Computed values

Calculations on C$_{22}$H$_{12}$Se$_{4}$ (No. 2) with rVV10 yield a CBM effective mass of 2.06 m_e.

With AM05, we obtain for Al$_{2}$Cd$_{3}$P$_{4}$ (No. 15) (remark: doubtful) a CBM effective mass of 0.33 m_e.

With r2SCAN meta-GGA, we obtain for AlIn$_{5}$P$_{6}$ (No. 6) (+0.75% biaxial strain parallel to (010)) a CBM effective mass of 0.10 m_e.

Calculations on CsI$_{3}$ (No. 166) with HLE17 yield a CBM effective mass of 1.40 m_e.

Calculations on wurtzite AlN (No. 186) ([11$\bar{2}$0]–[1$\bar{1}$00] shear strain: +2.25%) with HLE17 yield a CBM effective mass of 0.33 m_e.

Calculations on C$_{7}$H$_{6}$Cl$_{4}$N$_{2}$O$_{2}$ (No. 9) (P = 2 GPa) with DFT-LDA yield a CBM effective mass of 2.85 m_e.

With MVS, we obtain for CdS$_{2}$Sn (No. 164) a CBM effective mass of 0.30 m_e.

Calculations on At$_{3}$Bi (No. 148) with DFT-LDA yield a CBM effective mass of 0.33 m_e.